Computed values

Compound & Case & Theory & Remark & Result \\
\hline
amorphous Ga-Zn-O with Ga:Zn = 1:5 & O atom (neighbours Ga at 1.87 Å (which has 4 O), Zn at 1.96 Å (4 O), Zn at 2.02 Å (3 O), Zn at 2.26 Å (4 O); 2.62 Å from the defect) at an O vacancy (charge 0; the missing O was bonded to 1 Ga and 2 Zn; nearest metals Ga at 1.5 Å, Zn at 1.5 Å, Zn at 1.8 Å, Ga at 3.1 Å and Zn at 3.2 Å) & DFT (r2SCAN) & such values missed their lab check; a learned potential made the glass & ¹⁷O quadrupole coupling constant (C_Q) 3.26 MHz; electric-field-gradient (EFG) asymmetry η 0.20 \\
amorphous phase of In-Ga-Zn-O with 1:4:1 cation stoichiometry & O atom (bonded to 1 In and 3 Ga; 3.20 Å from the defect) at an O vacancy (charge +2; the missing O was bonded to 3 Ga; nearest metals Ga at 1.6 Å, Ga at 2.3 Å, Ga at 3.0 Å, Ga at 3.2 Å and Ga at 3.3 Å) & HSE06 on r²SCAN geometries & such values missed their lab check; a learned potential made the glass; includes a lasting rearrangement of the glass & ¹⁷O quadrupole coupling constant (C_Q) -3.65 MHz \\
amorphous Ga-Zn-O with Ga:Zn = 5:1 & O atom (bonded to 3 Ga; 3.02 Å from the defect) at an O vacancy (charge +2; the missing O was bonded to 3 Ga; nearest metals Ga at 1.8 Å, Ga at 2.0 Å, Ga at 2.4 Å, Ga at 3.2 Å and Ga at 3.2 Å) & DFT (r2SCAN) & such values missed their lab check; a learned potential made the glass; the sign means little, as η is near 1 & ¹⁷O quadrupole coupling constant (C_Q) 4.71 MHz; electric-field-gradient (EFG) asymmetry η 0.97 \\
amorphous In-Zn-O with In:Zn = 2:1 & O atom (bonded to 1 In and 3 Zn at 1.94 to 2.23 Å), defect-free, quenched sample 6 & DFT (r2SCAN) & such values missed their lab check; a learned potential made the glass & ¹⁷O quadrupole coupling constant (C_Q) -2.25 MHz; electric-field-gradient (EFG) asymmetry η 0.63 \\
am-Ga$_2$O$_3$ & O atom (bonded to 3 Ga; 2.66 Å from the defect) at an O vacancy (charge 0; the missing O was bonded to 4 Ga; nearest metals Ga at 1.2 Å, Ga at 1.7 Å, Ga at 2.2 Å, Ga at 2.5 Å and Ga at 3.5 Å) & LAK on r²SCAN geometries & such values missed their lab check; a learned potential made the glass & ¹⁷O quadrupole coupling constant (C_Q) 5.64 MHz \\
amorphous In-Zn oxide (In:Zn = 1:5) & O atom (bonded to 4 Zn; 2.72 Å from the defect) at an O vacancy (charge +2; the missing O was bonded to 4 Zn; nearest metals Zn at 1.7 Å, Zn at 2.4 Å, Zn at 2.7 Å, Zn at 2.9 Å and In at 3.1 Å) & HSE06 on r²SCAN geometries & such values missed their lab check; a learned potential made the glass; includes a lasting rearrangement of the glass & ¹⁷O quadrupole coupling constant (C_Q) -2.52 MHz \\
amorphous phase of In-Ga-Zn-O with 2:3:1 cation stoichiometry & O atom (bonded to 3 In and 1 Zn; 2.43 Å from the defect) at interstitial H (charge -1; as H on metal; nearest metals Zn at 1.7 Å, Ga at 2.0 Å, In at 2.2 Å, In at 2.3 Å and Zn at 2.9 Å) & DFT (r2SCAN) & such values missed their lab check; a learned potential made the glass; usually not the lowest form at this charge & ¹⁷O quadrupole coupling constant (C_Q) -2.17 MHz; electric-field-gradient (EFG) asymmetry η 0.25 \\
amorphous Ga-Zn oxide (Ga:Zn = 1:1) & O atom (bonded to 2 Ga and 2 Zn; to 2 Ga and 1 Zn without the defect; 2.49 Å from the defect) at an O vacancy holding one H (charge -1; as H on metal; the missing O was bonded to 2 Ga and 1 Zn; nearest metals Zn at 1.7 Å, Ga at 1.9 Å, Zn at 2.5 Å, Zn at 3.0 Å and Ga at 3.1 Å) & DFT (r2SCAN) & such values missed their lab check; a learned potential made the glass; metals trap two of the electrons; includes a lasting rearrangement of the glass & ¹⁷O quadrupole coupling constant (C_Q) 1.77 MHz; electric-field-gradient (EFG) asymmetry η 0.41 \\
amorphous phase of In-Ga-Zn-O with 3:2:1 cation stoichiometry & O atom (bonded to 3 In; 2.95 Å from the defect) at an O vacancy holding one H (charge +1; as H on metal; the missing O was bonded to 1 In, 2 Ga and 1 Zn; nearest metals Ga at 1.9 Å, In at 2.4 Å, Zn at 2.5 Å, Ga at 2.6 Å and Ga at 3.5 Å) & LAK on r²SCAN geometries & such values missed their lab check; a learned potential made the glass & ¹⁷O quadrupole coupling constant (C_Q) 4.66 MHz \\
amorphous In-Ga-Zn oxide (In:Ga:Zn = 1:2:1) & O atom (bonded to 2 Ga and 1 Zn at 1.83 to 1.98 Å), defect-free, quenched sample 8 & HSE06 on r²SCAN geometries & such values missed their lab check; a learned potential made the glass; the sign means little, as η is near 1 & ¹⁷O quadrupole coupling constant (C_Q) -5.63 MHz \\
amorphous In-Ga-O with In:Ga = 3:1 & O atom (bonded to 3 In at 2.08 to 2.16 Å), defect-free, quenched sample 7 & DFT (r2SCAN) & such values missed their lab check; a learned potential made the glass & ¹⁷O quadrupole coupling constant (C_Q) 4.60 MHz; electric-field-gradient (EFG) asymmetry η 0.78 \\
amorphous In-Ga-Zn oxide (In:Ga:Zn = 5:1:6) & O atom (bonded to 4 In; 2.92 Å from the defect) at an O vacancy (charge 0; the missing O was bonded to 3 In; nearest metals In at 1.5 Å, In at 2.2 Å, In at 2.6 Å, In at 3.5 Å and Zn at 3.5 Å) & LAK on r²SCAN geometries & such values missed their lab check; a learned potential made the glass; includes a lasting rearrangement of the glass & ¹⁷O quadrupole coupling constant (C_Q) 2.77 MHz \\